Calculated properties

Q: What does r²SCAN on HSE06 geometries give for a complex of sodium substituting for zinc and silver substituting for zinc (Na(Zn)–Ag(Zn)) in zinc monoxide (ZnO) (charge -1, spin 1/2, about Cs symmetry, nucleus: Ag with 4 O at 2.02 to 2.26 Å, part of the defect and with the most spin) (remark: transition-metal guests' couplings missed their lab check; sensitive to the k-mesh; rough, as it's sensitive to the k-mesh; the orbital term is left out, and may be large)?
A: The isotropic ¹⁰⁷Ag hf constant is 7.60 MHz and the b(¹⁰⁷Ag) (A∥ = a + 2b) is -23.6 MHz.